Computed values

[DD-PBE0] fluorine interstitial (F_i) in a-In-Ga-Zn-O with In:Ga:Zn = 5:1:3, at a site where it rests at charge -1 as a fluoride ion, with F bonded to Zn at 2.00 Å, In at 2.24 Å, In at 2.57 Å, Fermi level at the conduction band minimum, against ½F2 (remark: a learned potential made the glass; not checked against measurements; one site in one model): formation energy (charge -1) = -2.78 eV
[RPBE//rev-vdW-DF2] CH3CH2O(ads) on F-precovered Ir(111) with an F areal density of 11.6 × 10^14 cm⁻², 1.03 nm² cell (remark: the same calculation in rev-vdW-DF2 missed its lab check on clean surfaces): formation energy (against CH4(g), H2O(g) and H2(g)) = 2.00 eV, change in adsorption energy from the clean surface (positive if weaker) = -0.64 eV
[r2SCAN+rVV10//rev-vdW-DF2] SiN(CH3)2 adsorbed on Si-terminated MnP-type RhSi(011) (axes b < a < c) (remark: the same calculation in rev-vdW-DF2 missed its lab check): formation energy (against CH4(g), NH3(g), SiH4(g) and H2(g)) = 0.58 eV
[RPBE//rev-vdW-DF2] cyclo[C(CC)CCCCHCH] adsorbed on Ru(10-11) (remark: the same calculation in rev-vdW-DF2 missed its lab check): formation energy (against CH4(g) and H2(g)) = 11.80 eV
[HISS] hydrogen interstitial (H_i) in a-In-Ga-Zn-O with In:Ga:Zn = 1:2:1, mean over sites, Fermi level at the conduction band minimum, against ½H2 (remark: a learned potential made the glass; not checked against measurements; some of its traps are shallow in r2SCAN, and may ionise in a larger cell): formation energy (charge -1) = 0.22 eV
[rev-vdW-DF2] CH3CH on Al-terminated RuAl(100) (remark: this method missed its lab check): formation energy (against CH4(g) and H2(g)) = 1.77 eV
[r2SCAN+rVV10//rev-vdW-DF2] cyclo[CCCHCHCH] adsorbed on Ni/Si-terminated NiSi(111) precovered with 13.0 Si per nm², 1.16 nm² cell (remark: the same calculation in rev-vdW-DF2 missed its lab check on clean surfaces): formation energy (against CH4(g) and H2(g)) = 6.26 eV
[optB88-vdW//rev-vdW-DF2] N/Ti-terminated TiN(100) with adsorbed CH3CH2C (remark: the same calculation in rev-vdW-DF2 missed its lab check): formation energy (against CH4(g) and H2(g)) = 3.40 eV